MgB$_{12}$H$_{12}$ (R$\bar{3}$) was studied in r2SCAN, where its volume per atom equals 9.5 Å³ per atom.